Relaxed structures from a DFT study of the gas-phase abstraction Ir(EtCp)(CO)2 + NH2 → Ir(cyclo[C(CHCH3)CHCHCHCH])(CO)2 + NH3

They can include metastable forms and fragments. Learned potentials proposed many of the starting structures.

The reactants' complex (9 C, 11 H, 1 Ir, 1 N and 2 O atoms, doublet), relaxed in ωB97X-D3(BJ):
24
pbc="F F F"
Ir 0.2 0.439 -1.291
C -1.588 -1.434 1.474
H -1.294 -1.96 0.553
H -2.534 -0.905 1.274
H -1.792 -2.192 2.246
C -0.484 -0.484 1.931
H 0.445 -1.047 2.101
H -0.769 -0.024 2.894
C -0.178 0.63 0.968
C -1.135 1.417 0.218
H -2.215 1.273 0.229
C -0.448 2.46 -0.474
H -0.897 3.234 -1.092
C 0.948 2.257 -0.237
H 1.755 2.874 -0.632
C 1.106 1.16 0.684
H 2.045 0.773 1.077
C -0.855 -0.902 -2.03
O -1.523 -1.725 -2.475
C 1.423 0.224 -2.676
O 2.192 0.105 -3.522
N 1.86 -1.935 0.004
H 2.552 -1.719 -0.723
H 1.185 -2.521 -0.501
